[HSE06 hybrid DFT] Sn2PdCa (space group Cmcm): density of states within about 0.2 eV of the Fermi level = 0.324 states/eV per atom
[r2SCAN meta-GGA] Zn3Ru2Y (space group P6/mmm): density of states within about 0.2 eV of the Fermi level = 0.693 states/eV per atom
[MN15-L] OsMoTa2 (space group Fm-3m): density of states within about 0.2 eV of the Fermi level = 0.266 states/eV per atom, mean Fermi velocity = 5.118 10⁵ m/s
[TASK] B20 AlPt, under uniaxial strain of -2.4% in the [001] direction, other dimensions fixed: density of states within about 0.2 eV of the Fermi level = 0.158 states/eV per atom
[OFR2] PbCo2Mn (space group Fm-3m), at the lattice parameters of MnCo2Sn: density of states within about 0.2 eV of the Fermi level = 0.348 states/eV per atom, mean Fermi velocity = 5.542 10⁵ m/s, spin polarisation near the Fermi level = 61.77 %, largest spin moment on one atom = 3.253 μB
[DFT-LDA] AgTl5O2Te (space group P4/mmm): density of states within about 0.2 eV of the Fermi level = 0.233 states/eV per atom
[DFT (PBEsol)] RhCo5Ni4 (space group P3m1), -0.75% biaxial strain in the (0001) plane: density of states within about 0.2 eV of the Fermi level = 1.090 states/eV per atom, spin polarisation near the Fermi level = -55.89 %, largest spin moment on one atom = 1.755 μB, energy relative to the unstrained cell = 2.038 meV/atom, mean in-plane stress, positive in tension = -3.901 GPa
[DFT-LDA] Mg3Ir2Sc3 (space group P-62m): density of states within about 0.2 eV of the Fermi level = 0.684 states/eV per atom